DFT results

When an isolated slab with 6 metal-atom layers built from bulk P42/nmc Hf$_{0.5}$Zr$_{0.5}$O$_2$ in the (101) orientation (indexed on a 3.6 × 3.6 × 5.2 Å cell, Hf and Zr in alternate planes, bare, doped with 2 Ga for Hf and 1 O vacancy per 45 Å² cell, dopants in the outermost cation layer) is calculated with r²SCAN+rVV10 (remark: not checked against measurements; the doped film is only metastable; the k-mesh can miss a band edge), the ionisation potential of the dopant-side surface is 7.15 eV, the ionization energy at the surface far from the dopants is 7.14 eV, the electron affinity (EA) at the face closest to the dopants is 3.29 eV, the depth of the conduction band minimum below the vacuum level of the far face is 3.28 eV and the calculated VBM–CBM gap (counting any surface states) is 3.86 eV.
When O$_2$(ads) → 2 O(ads) on the Ir(211) surface with a preadsorbed MeCp coverage of 1.6 nm⁻² (1.82 nm² cell) is calculated with r²SCAN+rVV10//rev-vdW-DF2 (remark: the same calculation in rev-vdW-DF2 missed its lab check on clean surfaces' barriers; any barrier to entering the layer is left out; no saddle was found on the path), the apparent activation energy along the proposed path, relative to the reactant in the gas phase is -2.61 eV.
When the reaction NiCp(NO)* → Ni(Cp)* + NO* on Ni-terminated δ-Ni2Si(100) (axes b < a < c) precovered with 4.8 I per nm² (1.05 nm² cell) is calculated with RPBE//rev-vdW-DF2 (remark: no saddle was found on the path), the apparent activation energy along the proposed path, relative to the reactant in the gas phase is 0.92 eV.
We ran r²SCAN + spin-orbit coupling + Boltzmann transport with a constant relaxation time on YPtGe$_2$ (Immm, No. 71) (r2SCAN structure, axes a < b < c) (remark: the same calculation in r2SCAN missed its lab check on Hall coefficients for a constant mean free path; so anisotropic that a polycrystal's value can lie far from the mean) and found that its weak-field ordinary Hall coefficient at 295 K with the magnetic field along the a axis is 14.7 ×10⁻¹⁰ m³/C, its low-field Hall coefficient R$_0$ for H ∥ b at T = 295 K is 5.16 ×10⁻¹⁰ m³/C, its ordinary weak-field Hall coefficient at 295 K with the field along the c axis (negative for electron-like carriers) is 7.37 ×10⁻¹⁰ m³/C and its 295 K ordinary Hall coeff. (low field, avg. over directions, − for electrons, + for holes) is 9.08 ×10⁻¹⁰ m³/C.
We ran rev-vdW-DF2 on the band of the bend of OH bonded to Si (mixed with the Si-O stretch of OH bonded to Si; motion of the slab's own bonds; one mode per cell) at the reacting site before the step O-H* + Ru(EtCp)(dmpd) → O-Ru(EtCp)* + Hdmpd (dmpd = 2,4-dimethylpentadienyl) on α-cristobalite SiO$_2$(101) surface with 4.9 single silanol groups per nm² (1.6 nm² cell) (remark: not checked against measurements) and found that its surface-normal component of the infrared intensity per cell is 11 km/mol.
We ran r²SCAN ΔSCF on r²SCAN+rVV10 geometries on a Cl atom (bonded to W, and to Ta of the surface; Cl-W 2.43 Å, Cl-surface Ta 2.41 Å; one of 2 alike) of intact adsorbed WCl5 on TaN(100) (cubic, clean, distorted) (coverage 0.65 per nm²) (remark: not checked against measurements; the thin slab distorts; the surface is metastable, as it has a lower form; the slab is probably too thin, so it may be 0.4 eV off) and found that its BE(Cl 2p3/2) + Φ(adsorbate-free surface) − BE(Cl 2p3/2, Cl bonded to H in HCl gas) is -4.65 eV, its Cl 2p3/2 BE shift, initial-state part (adsorbate-free surface WF added, reference: Cl bonded to H in gas-phase HCl) is -0.63 eV and its Cl 2p3/2 BE shift due to final-state effects, referenced to Cl bound to H in HCl vapor (WF of the adsorbate-free surface added to the BE) is -4.02 eV.
We ran PBEsol at r²SCAN's lattice on Ge on C's site next to interstitial C in C (Fd-3m) (charge -2, Cs symmetry, local vibrational mode: the highest of 5 found about its light atoms, mainly a stretch of C-C) (remark: the defect has a further local mode, which wasn't calculated) and found that its harmonic frequency is 1828 cm-1.
When the gas-phase protolysis Pt(CH3O)2F4 + CH3OH → Pt(CH3O)3F3 + HF is calculated with PBE0-D3(BJ)//ωB97X-D3(BJ) (remark: the same calculation in ωB97M-V missed its lab check on activation energies; strong spin-orbit coupling is left out), the Δ‡H at 298 K (triplet PES, referenced to separated reactants) is 61.3 kJ mol⁻¹.
We ran r²SCAN+rVV10//rev-vdW-DF2 on the reaction Zr(CH3)2Cp2* + H* → Zr(CH3)Cp2* + CH4* on Si-terminated ZrSi2(021) (axes c < a < b) (remark: this method puts whole depositions too far uphill) and found that its reaction energy for separately adsorbed reactants and products is -0.32 eV.
When a Zn atom (neighbours O at 1.91, 1.91 and 2.09 Å; H at 1.64 Å; nearest metal Zn at 3.05 Å; 1.64 Å from the defect) at interstitial H (charge -1; as H on metal; nearest metals Zn at 1.6 Å, In at 1.9 Å, In at 2.8 Å, Ga at 3.1 Å and In at 3.4 Å) in amorphous In-Ga-Zn-O (In:Ga:Zn = 3:2:1) is calculated with LAK on r²SCAN geometries (remark: such values missed their lab check; a learned potential made the glass; usually not the lowest form at this charge; includes a lasting rearrangement of the glass), the ⁶⁷Zn quadrupole coupling constant (C_Q) is 22.9 MHz and the quadrupolar asymmetry parameter η$_Q$ is 0.61.
We ran HISS on defect complex of an oxygen vacancy and an added hydrogen atom near the a-Al$_2$O$_3$/a-SiO$_2$ heterointerface (2.6 Å into the amorphous Al2O3 from interface 1) (remark: one site in one model; includes a wider rearrangement of the stack; a lower structure may be missing; the passivant doesn't stay bonded at the defect; its depth differs with its charge; not checked against measurements) and found that its energy of reaction for passivation, atoms referenced to H$_2$ molecules, Fermi energy at midgap of a-Al$_2$O$_3$ (negative = exothermic) is 0.01 eV.
When the reaction AlH2(dmap)* → AlH(dmap)* + H* on Al/Cu-terminated η2-CuAl(001) (axes b < c < a) (dmap: 1-dimethylamino-2-propoxide) is calculated with rev-vdW-DF2 (remark: this method missed its lab check), the reaction barrier measured from the adsorbed reactant is 0.76 eV and the TS energy vs. gas-phase reactant is -1.91 eV.
When the reaction Ru(acac)2(CO)$_2$* → Ru(acac)(CO)$_2$* + acac* on Ru(0001) precovered with 15.7 Zn per nm² (1.59 nm² cell, acac: acetylacetonate) is calculated with RPBE//rev-vdW-DF2 (remark: DFT didn't follow the whole path; the reactant is unbound in this method, so this means little), the reaction barrier measured from the adsorbed reactant is 1.92 eV.
We ran r²SCAN molecular dynamics on a recoiling O atom in InGaZnO4 (layered, Ga/Zn-ordered structure, axes b < a < c, bonded to 1 Ga and 3 In, 182-atom cell at 0 K, kicked about 3° off [001], 56° from pointing at a bonded neighbour, on a line that passes 1.7 Å from the O atom 4.5 Å ahead, one trajectory after a recoil of 15.7 eV) (remark: may be off, as a trajectory didn't conserve energy well) and found that its time of maximum potential energy is 36.3 fs, its distance between the recoiling atom and its original site at the time of maximum PE is 3.09 Å, its minimum Ga–Ga distance reached in the cell is 2.90 Å, its Ga–In distance of closest approach in the simulation cell is 3.06 Å, its Ga–O distance of closest approach in the simulation cell is 1.70 Å and its Ga–Zn distance of closest approach in the simulation cell is 2.82 Å.
When polar orthorhombic (Pca21) Hf$_{0.5}$Zr$_{0.5}$O$_2$ ((011) film at -1% biaxial strain, one quasi-random Hf16Zr16O64 cell, uniform polarization reversal with oxygen crossing the cation planes, through Pbcm) is calculated with r²SCAN+rVV10, the transition-state cell volume normalised by the number of cation sites is 32.42 Å3 and the calculated VBM–CBM gap (at the transition state) is 4.73 eV.
When the etch step (*Si)2(*SiCl)SiCl + ClF(g) → (*Si)2SiClF + *SiCl2 (ClF breaking the Si-Si dimer bond) on dimerized Si(100)-(2×1) with one terminal Si-Cl bond per dimer atom (1.18 nm² cell) is calculated with RPBE//r²SCAN+rVV10 (remark: not checked against measurements), the reactant adsorption energy (negative if bound) is 0.11 eV and the ΔE$_{rxn}$ (separated reactants → product, best site found) is -2.51 eV.